Computed values

compound	space group	theory	remark	magnetic moment [μ_B/atom]
Sr2LuIrO6	P21/c	r2SCAN meta-GGA	-	0.20
CaLaCo4As4	P4/mmm	DFT (PBEsol)	the magnetic order is undecided	0.26
HfTeO5	C2/c	r²SCAN+rVV10	-	0.00
V5Mn4Os	P4/mmm	r2SCAN meta-GGA	-	0.06
MgZr2Ir2	I4/mmm	r2SCAN meta-GGA	-	0.00
SrAu2Ge2	I4/mmm	r2SCAN meta-GGA	-	0.00
RhTe7Se32	P1	r²SCAN+rVV10	-	0.00
La4AgO7	P-1	HSE06 hybrid DFT	the magnetic order is undecided	0.00
LaAg	Pnma	r2SCAN meta-GGA	-	0.00
Y2TaC2	C2/c	r2SCAN meta-GGA	-	0.00
HfZr3C2	P-3m1	r2SCAN meta-GGA	-	0.00
Na2Mn(SO4)2	C2/c	r²SCAN+U	-	0.00
Mg2RhAg	P4/mmm	r²SCAN+rVV10	-	0.00
Th2Al3Si	Pmm2	r2SCAN meta-GGA	-	0.00
Li2CuCoO4	Imma	r2SCAN meta-GGA	-	0.00
ZrSnO3	R-3	r²SCAN+rVV10	-	0.00